Calculated properties

- β-Si3N4 (P63/m), Y on Si's site, charge +1, spin 1, about Cs symmetry, nucleus: N with 3 Si at 1.74 to 1.78 Å, 2.78 Å from the atom with the most spin, mean of 2 alike: r2SCAN on HSE06 geometries (remark: in a test radical the isotropic part was over 25% off the all-electron value) isotropic hyperfine parameter A_iso of ¹⁴N 5.14 MHz, axial part b of the ¹⁴N hyperfine interaction (A∥ = a_iso + 2b) 3.41 MHz